Simulation summary

When the intermediate in the aqueous cleavage of the B-O bond of [B(OH)3-OH]⁻ by HF (3 further explicit waters, etchant at 1 mol/L, dissociative path; at this point: with the bond broken and nothing in its place) is calculated with ωB97M-V/SMD//B3LYP-D4, the partial charge on the central B from IAO population analysis is 0.96 e and the leaving O atom charge (IAO) is -0.80 e.
We ran r2SCAN+rVV10//rev-vdW-DF2 on CCCC(CF2)O on the Al-terminated (001) surface of θ-phase CuAl2 (remark: the same calculation in rev-vdW-DF2 missed its lab check) and found that its formation energy relative to CH4(g), H2O(g), HF(g) and H2(g) is 9.12 eV.
We ran transition-state theory on rev-vdW-DF2//r2SCAN+rVV10 on HfI4 adsorbed on a full inhibitor layer of butylphosphonic acid (bound by BuPO3H2 → PC4H10O3* + ½ H2; 5.4 per nm²), less one molecule per cell, on bare W(110) (1.48 nm² cell) (remark: not checked against measurements; the reference layer relaxed to a lower form; with estimated vibrations) and found that its log10 of the first-order rate constant for molecular desorption in s⁻¹ at 150 °C is 12.4.
We ran transition-state theory on optB88-vdW//r2SCAN+rVV10 on the reaction Mo(NtBu)2(NMe2)2 → Mo(NtBu)(NMe2)2* + NtBu* (Mo(NtBu)2(NMe2)2 = bis(tert-butylimido)bis(dimethylamido)molybdenum) at a full inhibitor layer of aniline (bound by aniline → C6H6N* + ½ H2; 2.6 per nm²) on pristine Mo(110) (A = 1.54 nm², P = 10 Pa) (remark: not checked against measurements; from a constrained structure, not a true saddle; its electronic state is in doubt; the final products' energy is unknown; with estimated vibrations) and found that its log10 of the net rate per site in s⁻¹ at 150 °C, for this reaction in the absence of competing ones is -79.8, its log10 of the net rate per site in s⁻¹ at 250 °C, for this reaction in the absence of competing ones is -65.7 and its log10 of the net rate per site in s⁻¹ at 350 °C, for this reaction in the absence of competing ones is -56.2.
We ran HSE06 on r2SCAN geometries on a Zn atom (neighbours O at 1.96, 2.10, 2.17 and 2.19 Å; H at 1.65 Å; nearest metal Ga at 2.84 Å; 1.65 Å from the defect) at interstitial H (charge -1; as H on metal; nearest metals Zn at 1.6 Å, In at 1.9 Å, Zn at 2.9 Å, In at 3.1 Å and Ga at 3.2 Å) in amorphous InGaZnO4 (cooled at 270 K/ps) (remark: such values missed their lab check; a learned potential made the glass; usually not the lowest form at this charge) and found that its ⁶⁷Zn quadrupole coupling constant (C_Q) is -26.4 MHz and its electric-field-gradient (EFG) asymmetry η is 0.87.
When the gas-phase dissociative ionization e⁻ + BCl2(NHMe) → BCl(NHMe) + Cl⁺ + 2 e⁻ is calculated with ωB97M-V//ωB97X-D3(BJ) (remark: not checked against measurements), the thermochemical reaction threshold ΔE(0 K) is 18.27 eV.
We ran r2SCAN-D4/SMD//B3LYP-D4 on the aqueous cleavage of the Ge-Si bond of GeHF2-SiH3 (a cluster model of SiGe) by HF2⁻ (3 further explicit waters, etchant at 1 mol/L, associative path) (remark: this method missed its lab check; B3LYP-D4 and ωB97M-V disagree, so the saddle may be misplaced; ωB97M-V's barriers for Ge and SiGe are far above those from measured etch rates) and found that its effective activation Gibbs energy at 25 °C (maximum rise above the lowest preceding minimum, reactants included) is 129.7 kJ mol⁻¹ and its log10(k_Eyring/s⁻¹) per bond at 25 °C with 1 mol/L etchant is -9.9.
We ran PBEsol on calcium-doped ZrO2, antipolar orthorhombic phase (Pbca), 3.12% of cation sites doped, 1.56% of oxygen sites vacant as compensation (epitaxially strained to the (111) plane of the polar phase at +2% biaxial strain, in its own lowest-energy orientation, single Zr31CaO63 SQS) (remark: not checked against measurements) and found that its pseudocubic lattice parameter, shortest axis is 5.084 Å, its intermediate-length cell edge in the pseudocubic setting is 5.126 Å and its largest pseudocubic lattice parameter is 5.301 Å.